Computed values

We ran vdW-DF-C09 on FeAuF6 (R-3) (remark: doubtful: it includes the strain energy of another functional's geometry) and found that its E_form is -1.59 eV atom⁻¹.